Calculated properties

r2SCAN+rVV10 gives an isolated N atom adsorbed on the basal plane of single-layer 1T-HfS2 (remark: the adatom is metastable, as it's lower once it enters or rearranges the surface) a nearest S neighbor distance at the minimum-energy binding site of 1.65 angstrom, an adatom height at the lowest-energy site, relative to the outermost atom of the clean surface of 0.83 angstrom, a Bader charge q in the most favorable site of -0.99 e and an adatom local spin magnetic moment, magnitude, by Hirshfeld analysis at the energetically most favorable site of 0.57 Bohr magnetons.